Simulation summary

cubic Sb2O3, -0.5% biaxial strain parallel to (001) by rev-vdW-DF2 => mean electron effective mass 0.56 m_e
Ga3Al5As8 in P3m1, trigonal, P3m1 ordered phase, 25% dissimilar pairs by PBEsol+D3(BJ) (remark: doubtful: it includes the strain energy of another functional's geometry) => formation energy -0.31 eV/atom
Co3Ni2Si10 in I4/mmm, tetragonal by MACE-MPA-0 (machine-learned potential) => bulk modulus 191 GPa
NaLiO2 in P3m1, trigonal by PBEsol (remark: doubtful) => calculated band gap 1.86 eV